Q: What does HSE06 hybrid DFT give for Li2Al2Se3S (#6) (remark: doubtful: it includes the strain energy of another functional's geometry)?
A: The mixing energy relative to LiAlS2 and LiAlSe2 in the R3m structure is -16.92 meV/atom.